First-principles data

[PBEsol ΔSCF on r2SCAN+rVV10 geometries] hydroxyl-covered monoclinic HfO2(-111) with OH densities of 2.3 nm⁻² (terminal) and 2.3 nm⁻² (bridging), C atom (bonded to 3 H and C) of intact adsorbed RuCpEt(CO)2, coverage 0.76 per nm² (remark: its lab check passed, but had no case like this): C 1s core-level binding energy (CLBE, from the surface's pre-adsorption vacuum level, aligned to one measured peak) = 289.66 eV
[HSE06 (partly with r2SCAN force constants) + T-matrix] 4H-SiC, vanadium atom occupying a Si lattice site, 4H polytype, quasi-cubic (k) Si site, charge +1 (remark: not checked against measurements; the defect's scattering is probably a little low; a charged defect's resonance can depend on the cell's size; from a small supercell, whose images affect the defect strongly): frequency of the lowest phonon-scattering resonance, sharp or broad, determined from scattering phase shifts = 7.0 THz
[ωB97X-D3(BJ)] the transition state of the gas-phase ligand exchange Pt(CH3)2(cod) + GeH4 → PtH(CH3)(cod) + GeH3CH3, singlet path, step 1 of 2; cod: 1,5-cyclooctadiene: magnitude of ν_imag = 75 cm-1, bond length d_Pt–Ge of the additional bond between the two reacting species = 2.71 Å, Mayer bond order (MBO) of the additional Pt–Ge bond linking the reactants = 0.36, q_Hirshfeld (first reactant fragment) = 0.03 e
[rev-vdW-DF2] reaction Ni(tmeda)Cl2(g) + BH3(g) → Ni(s) + BHCl2(g) + 2 C2H2(g) + 2 HCN(g) + 6 H2(g), tmeda: tetramethylethylenediamine (remark: this method missed its lab check, putting depositions too far uphill): reaction energy (electronic) = 8.55 eV, reaction free energy at 200 °C with each gas at 1 bar = 0.67 eV, reaction free energy at 300 °C with each gas at 1 bar = -0.65 eV, reaction free energy at 400 °C with each gas at 1 bar = -1.98 eV
[r2SCAN+rVV10] isolated Bi adatom at the A-type step (square microfacet) of Ag(111): step attachment energy at the ascending step edge, relative to the terrace (negative if bound to the step) = -0.835 eV
[rev-vdW-DF2//r2SCAN+rVV10] rearranged hydroxyl-terminated (OH) hexagonal La2O3(0001) slab after HCl adsorption at 5.0 molecules nm⁻², removal of one surface atom as H2O(g), 1.20 nm² cell (remark: not checked against measurements; a rebuilt layer, which a real surface needn't reach; an upper bound): E_removal (easiest site found, any ligands from the surface) = 1.69 eV
[ωB97X-D3(BJ)] pre-reaction complex of the gas-phase ligand exchange TiH3I + BH3 → TiH4 + BH2I, singlet: Ti-I internuclear distance for the bond broken in going from reactants to products = 2.52 Å, Mayer bond order for the titanium–iodine bond that undergoes cleavage in the reaction = 1.22, B-H internuclear distance for the bond broken in going from reactants to products = 1.27 Å, Mayer bond order for the boron–hydrogen bond that undergoes cleavage in the reaction = 0.67, Ti-H bond distance (bond that forms during the reaction) = 1.91 Å, MBO(Ti–H) for the bond formed during the reaction = 0.30
[r2SCAN] nitrogen substituting for oxygen near the interface of amorphous HfO2 on amorphous InGa3Zn2O8, 1.9 Å into the amorphous HfO2 from interface 1, at a site bonded to 3 Hf + 1 Zn, Fermi level at the VBM of amorphous InGa3Zn2O8, against N2 molecules and O2 molecules (remark: one site in one model; includes a wider rearrangement of the stack; not checked against measurements): formation energy of the +2 charge state = 1.91 eV, formation energy of the +1 charge state = 3.23 eV
[r2SCAN+rVV10] one Pb atom on free-standing monolayer 1T-SnS2 with one S vacancy in the upper face, where it lands from above: q_Bader(Pb) = 0.79 e, Hirshfeld magnetic moment of Pb = 0.00 μ_B, net spin moment = 0.0 μ_B, nearest-neighbour Pb–S distance = 2.72 Å, nearest-neighbour Pb–Sn distance = 2.92 Å
[HSE06 on r2SCAN geometries] amorphous In-Ga oxide (In:Ga = 3:1), In atom (bonded to 5 O at 2.02 to 2.32 Å), defect-free, quenched sample 6 (remark: such values missed their lab check, which had only other elements; a learned potential made the glass): C_Q(¹¹⁵In) = 288 MHz
[optB88-vdW//rev-vdW-DF2] OH on rhodium(111) with a Me-amd precoverage of 2.5 per nm², 1.57 nm² cell, Me-amd: N,N'-dimethylacetamidinate (remark: the same calculation in rev-vdW-DF2 missed its lab check on clean surfaces): formation energy ΔE_f with respect to gaseous H2O and H2 = -0.13 eV
[DD-RSH-CAM] ordered Ge0.25Si0.75 in P-4m2, #115, interstitial Ni atom (Ni_i), an ordered alloy (remark: a lower state may be missing; less sure for a partly filled d or f shell; this method missed its lab check): donor ionization energy (0/1+) = 0.02 eV